Simulation summary

Compound	Case	Theory	Remark	XPS chemical shift of Zr 3d5/2 from the substrate component [eV]
bare monoclinic ZrO2(-111)	surface Zr atom (bonded to 6 O, and to F of the adsorbate; 0.8 Å below the adsorbate-free surface's top heavy atom; one of 2 alike) beside reacted hexafluorobutadiene (split into C4F4 (on O and Zr) and 2 × F (on Zr)), coverage 0.75 per nm²	HSE06 ΔSCF on r2SCAN+rVV10 geometries	its lab check passed, but had no case like this; other products may be lower; less sure for a transition metal in a compound	0.26